tetragonal MoCs₂OBr₅ [I4mm], (100) face, 11.2 Å film / HISS / EA 4.14 eV
LiAuH2 [R-3m], (11-20) surface, 11.0 Å film / optB86b-vdW (remark: doubtful: the k-points may have missed a band edge, or a crossing of bands) / EA 3.97 eV
orthorhombic PdScP [Pnma], (010) face, 7.6 Å film / vdW-DF-C09 / EA 3.77 eV
rhombohedral IrRbTe₂ [R3̄m], (112̄0) face, 8.2 Å film / DFT (LDA) / EA 3.26 eV
K2MgH4 [I4/mmm], (001) surface, 13.4 Å film / DFT (r2SCAN) / EA 0.35 eV
Ti2PdS6 [P-1], sheet, 1 layer / HSE12 / EA 4.99 eV
tetragonal Cs₂GeI₄ [I4/mmm], (100) face, 14.5 Å film / DFT (LDA) / EA 3.81 eV
Ag2CdSiSe2Te2 [Fmm2], (110) surface, 9.1 Å film / hybrid DFT (HSE06) / EA 3.97 eV
Sc2S3 [Fddd], (001) surface, 5.5 Å film / DFT (LDA) / EA 4.10 eV
trigonal Ca₂SF₂ [P3̄m1], (112̄0) face, 9.7 Å film / DFT (PBEsol) / EA 1.52 eV
orthorhombic ZnBaCl₄ [Pbcn], (001) face, 3.4 Å film / DFT (r2SCAN) / EA 2.28 eV
monoclinic ThSe₂Cl₂ [C2/m], 2D sheet, 3 layers / r²SCAN+rVV10 / EA 4.47 eV
CdO, (101̄0) thin film, about 13 Å thick / DFT (PBEsol) / EA 5.44 eV
tetragonal InTl₄Br₅ [I4/m], (110) face, 14.6 Å film / r²SCAN+SOC / EA 3.00 eV
corundum-type In₂O₃, (112̄0) face, 8.3 Å film / DFT (r2SCAN) / EA 5.68 eV; vs expt.: In2O3 (Ia-3): electron affinity 4.45 eV
rhombohedral SnPbO₃ [R3̄c], (112̄0) face, 11.6 Å film / hybrid DFT (HSE06) / EA 3.79 eV
orthorhombic ZnCd₂SSe₂ [Cmc2₁], (110) face, 12.4 Å film / hybrid DFT (HSE06) / EA 4.28 eV
monoclinic NiMnS₄ [C2/m], 2D sheet, 1 layer / DFT (r2SCAN) / EA 5.83 eV
rhombohedral SrLi₄As₂ [R3̄m], (112̄0) face, 6.6 Å film / DFT (LDA) / EA 3.52 eV
cubic ThCs₂Cl₆ [Fm3̄m], (111) face, 12.3 Å film / DFT (PBEsol) / EA 2.17 eV
tetragonal Zn₃BeSe₄ [I4̄2m], (100) face, 5.5 Å film / DFT (r2SCAN) / EA 4.91 eV
wurtzite-stannite ZnAg₂GeS₄, (010) face, 13.9 Å film / DFT (r2SCAN) / EA 4.04 eV
monoclinic CuYCaTe₃ [P2₁/m], (010) face, 8.4 Å film / hybrid DFT (HSE06) / EA 3.24 eV
monoclinic Pt₃SnS₂Se₆ [Pm], 2D sheet, 1 layer / rVV10 (remark: doubtful) / EA 4.87 eV
orthorhombic VCs₃O₂S₂ [Imm2], (100) face, 9.8 Å film / HISS / EA 2.02 eV
orthorhombic BiSbSe₃ [Pmn2₁], 2D sheet, 2 layers / r²SCAN+D3(BJ) / EA 4.37 eV
monoclinic ordered W₀.₅Mo₀.₅S₀.₅Se₁.₅ [P2₁/m], 2D sheet, 1 layer / HSE06+D3 (remark: doubtful) / EA 3.73 eV
MgCdSSe [P4/mmm], (110) surface, 16.3 Å film / hybrid DFT (HSE06) / EA 4.53 eV
InS, 2D sheet / HSE12s / EA 4.28 eV
rhombohedral ordered In₀.₂₅Ga₀.₇₅P₀.₂₅As₀.₇₅ [R3m], (112̄0) face, 10.1 Å film / DFT (r2SCAN) / EA 4.09 eV
rhombohedral CaS₂C₂O₆F₆ [R3̄], 2D sheet, 2 layers / r²SCAN+D4 / EA 0.98 eV
monoclinic ordered MoSSe₀.₅Te₀.₅ [C2/m], 2D sheet, 1 layer / r²SCAN+D3(BJ) (remark: doubtful) / EA 3.69 eV